Calculated properties

non-crystalline In–Ga–Zn oxide with [In]:[Ga]:[Zn] = 1:3:2, O atom (of a hydroxyl; neighbours Ga at 1.88 Å (which has 5 O), Zn at 2.10 Å (5 O); H at 0.971 Å; 0.97 Å from the defect) at an O vacancy holding two H (charge +2; as one H on metal and a hydroxyl; the missing O was bonded to 1 Ga and 3 Zn; nearest metals Zn at 1.8 Å, Zn at 1.9 Å, Ga at 2.2 Å, Zn at 2.9 Å and Ga at 3.3 Å)
functional: DFT (r2SCAN)
remark: not checked against measurements; a learned potential made the glass; without the cell's charged background, about 0.2 eV higher per unit of positive charge; with the core hole its sign may differ
O 1s BE shift (initial state only) vs. mean O BE of the defect-free film: 0.10 eV
initial-state O 1s core-level binding energy shift relative to the same atom in the defect-free structure: 0.70 eV

near-interfacial V_O (F added) in Al2O3/Ge(001), 0.4 Å deep in a-Al2O3 from interface 1 (top (001) surface of Ge)
functional: hybrid DFT (HSE06)
remark: one site in one model; a metastable level; includes a wider rearrangement of the stack; this method missed its lab check
thermodynamic transition level ε(+1/0) relative to the Ge valence band maximum: 0.46 eV

H interstitial near the HfO2–Ge(001) interface, 0.2 Å into the Ge from interface 1, the upper (001) face of Ge against HfO2, bonded to 1 O at charge +1, bonded to 1 O at charge -1
functional: hybrid DFT (HSE06)
remark: one site in one model; one charge is only metastable; includes a wider rearrangement of the stack; the H stays a proton, with its electrons on the stack's own atoms; this method missed its lab check; includes rebonding
configuration coordinate displacement ΔQ for the +1/-1 transition: 25.2 amu^½ Å

gas-phase dissociation BMe2(tBu) → BMe2 + tBu
functional: CCSD(T)//ωB97X-D3(BJ)
remark: not checked against measurements
bond dissociation energy at 0 K: 4.04 eV

amorphous gallium zinc oxide with an atomic Ga:Zn ratio of 1:2, Zn atom (bonded to 4 O; 2.45 Å from the defect) at interstitial H (charge -1; as a hydroxyl; nearest metals Ga at 2.3 Å, Zn at 2.4 Å, Ga at 2.6 Å, Ga at 2.7 Å and Zn at 2.8 Å)
functional: HSE06 on r²SCAN geometries
remark: such values missed their lab check; a learned potential made the glass; it may ionize in a larger cell; metals trap two of the electrons, and in HSE06 such forms are almost never as stable as charge +1
electric quadrupole interaction constant C_Q(⁶⁷Zn): -22.9 MHz

Sn-O bond-breaking reaction in aqueous etching of Sn silicate by the F⁻ ion (cluster model Sn(OH)3-OSi(OH)3), 3 additional explicit water molecules, 1 M etchant, pathway in which the metal first binds the incoming group
functional: ωB97M-V/SMD//B3LYP-D4
remark: this method missed its lab check; includes the metal's uptake of water; the metal may hold too few waters; forms with a further bridge, which can be much lower, were left out
electronic energy of the pre-reaction complex with respect to the separated reactants: -141.1 kJ mol⁻¹

hafnon (HfSiO4), titanium–vacancy complex (Ti_Hf–V_O), charge -1, spin 1/2, about Cs symmetry, nucleus: O with 1 Si at 1.61 Å, 1 Ti at 2.13 Å and 1 Hf at 2.20 Å, 2.13 Å from the atom with the most spin, mean of 2 alike
functional: hybrid DFT (HSE06)
¹⁷O isotropic hyperfine coupling constant: 5.10 MHz
¹⁷O anisotropic HFCC A_aniso (A∥ = A_iso + 2A_aniso): -1.91 MHz
N↑ − N↓ in the atom's Voronoi cell: 0.019 electrons
spin-up minus spin-down s occupation in the atom's PAW sphere: -0.001 electrons
Np↑ − Np↓ in the atom's PAW sphere: 0.003 electrons

monoclinic HfO2 (P21/c), nitrogen–nitrogen complex (N_O–N_O), first O site 4-coordinate by Hf, mean 2.20 Å, second O site 4-coordinate by Hf, mean 2.20 Å, spin-only moments 0 μB (charge 0) and 1 μB (charge -1), charge 0 in a higher-lying local minimum
functional: hybrid DFT (HSE06)
remark: one charge is never the lowest (negative U); a lower electronic state was found; such values missed their lab check
lattice relaxation energy in charge state 0, starting from the relaxed structure of charge state -1: 2.32 eV
Huang–Rhys factor in charge state 0, starting from the geometry of charge state -1: 50
effective vibrational quantum ħΩ at charge 0 along the generalized coordinate Q between charge states 0 and -1: 44 meV
lattice relaxation energy in charge state -1, starting from the relaxed structure of charge state 0: 3.12 eV
Huang–Rhys factor in charge state -1, starting from the geometry of charge state 0: 90
effective vibrational quantum ħΩ at charge -1 along the generalized coordinate Q between charge states 0 and -1: 33 meV

F-43m GaSb containing 5.5×10²⁰ cm⁻³ of Al_Ga defects (3.12% of Ga sites), ordered neutral dopants, r2SCAN+rVV10 lattice parameters of the pristine host, spin-orbit coupling neglected
functional: LAK on r²SCAN geometries
remark: not checked against measurements
number of free carriers per dopant atom in the host bands: 0.00

cubic Cu (Fm-3m), Mn_Cu–F_Cu defect pair, 108-site supercell, pair separation 2.01 Å, lattice-site separation 2.53 Å, 4 common host neighbors
functional: DFT (r2SCAN)
relaxation volume change ΔV_rel on pairing: 0.9 Å³
largest displacement among the host lattice atoms: 0.12 Å
partial charge on manganese from Bader analysis: 0.86 e
minimum Mn-Cu distance: 2.56 Å
off-centre shift of manganese relative to its lattice site: 0.02 Å
partial charge on fluorine from Bader analysis: -0.76 e

*NH3 + *O → *NH2 + *OH on Rh(100)
functional: rev-vdW-DF2
remark: not checked against measurements
reaction energy with each species adsorbed separately: -0.20 eV

β-Si3N4(0001) slab terminated by 6.0 NH2 and 6.0 NH per square nanometer of surface, surface N atom (bonded to H and Si, and to Sb of the adsorbate; accepting an H bond from N, donating an H bond to N; level with the adsorbate-free surface's top heavy atom) beside the adsorbed product of the step N-H* + Sb(NMe2)3 → N-Sb(NMe2)2* + HNMe2, θ = 0.67 nm⁻²
functional: r²SCAN ΔSCF on r²SCAN+rVV10 geometries
remark: its lab check passed, but had no case like this; the product may have lower forms
N 1s BE shift from the substrate line (initial-state part only): 0.65 eV

Pt growth on Pt(111) by thermal ALD with alternating pulses of Pt(acac)2 and CH3CH2OH, doses: 10 Pa for 2 s then 100 Pa for 10 s, with 5 s purges, acac: acetylacetonate
functional: a mean-field microkinetic model on RPBE//rev-vdW-DF2 (worse than guessing on published processes)
remark: this model missed its lab check; the model has no sink for the precursor's carbon, so any that stays limits growth; no growth of Pt; that may be false, as this functional puts deposition too far uphill
net growth per cycle of platinum at a deposition temperature of 100 °C: 0.00 atoms/nm²
net growth per cycle of platinum at a deposition temperature of 200 °C: 0.00 atoms/nm²
net growth per cycle of platinum at a deposition temperature of 300 °C: 0.00 atoms/nm²
net growth per cycle of platinum at a deposition temperature of 400 °C: 0.00 atoms/nm²

the third transition state in the aqueous cleavage of the Si-O bond of Si(OH)3-OSn(OH)3 (a cluster model of a silicate of Sn) by HF, 3 further explicit waters, etchant at 1 mol/L, associative path; at this point: Si-O breaks
functional: ωB97M-V/SMD//B3LYP-D4
Si-O Wiberg bond order (bond to the leaving group): 0.22
IAO charge on the central Si atom: 1.95 e
partial charge on the leaving oxygen from intrinsic atomic orbital analysis: -0.88 e

non-crystalline In–Ga–Zn oxide with [In]:[Ga]:[Zn] = 2:3:1, O atom (bonded to 2 Ga and 1 Zn; 2.74 Å from the defect) at interstitial H (charge -1; as H on metal; nearest metals Ga at 1.6 Å, Ga at 2.3 Å, Ga at 2.5 Å, Ga at 2.7 Å and Ga at 3.0 Å)
functional: LAK on r²SCAN geometries
remark: such values missed their lab check; a learned potential made the glass; usually not the lowest form at this charge
NQCC C_Q for ¹⁷O: 4.76 MHz

a-LaAlO3, reaction La-O + HBr → La-Br + H-O of one molecule with one La-O bond, at one 2.79 Å bond picked for a low transition state, with the attacked La bonded to 6 O, and the leaving O to 4 La at angles of 87°, 127° and 130° to the bond, in the product
functional: r²SCAN+rVV10
remark: a learned potential made the glass; other bonds change too; the molecule falls apart with no barrier; the attacked bond doesn't fully break
distance between the attacked La and the leaving O: 3.00 Å
distance of the molecule's bromine atom from the attacked lanthanum atom: 3.42 Å
r(Br_mol···H_transferred): 2.00 Å
internuclear distance r from the migrating H to the leaving-group O: 0.99 Å